DFT results

crystal, space group, theory, result
monoclinic ordered Hf0.5Ti0.5Se2, P2/m, r²SCAN+rVV10, calculated density 6.34 g cm⁻³; energy above the convex hull of competing phases 15 meV atom⁻¹; E_coh 5.14 eV atom⁻¹
M'-fergusonite holmium orthotantalate, -, r²SCAN+rVV10, calculated density 9.44 g cm⁻³; energy above the convex hull of competing phases -73 meV atom⁻¹